Calculated properties

Q: What does rev-vdW-DF2 give for N2H4* → 2 NH2* on CH2CHCH2-precovered Mo(110) (2.7 CH2CHCH2/nm²) (surface cell area 1.12 nm²)?
A: The d_TS(N–N) of the breaking bond is 1.73 Å, the magnitude of the imaginary vibrational wavenumber at the saddle point, slab kept rigid is 579 1/cm, the net atomic Bader charges summed over the adsorbate in the transition state is -0.21 e and the zero-point energy contribution to the forward activation barrier is -0.09 eV.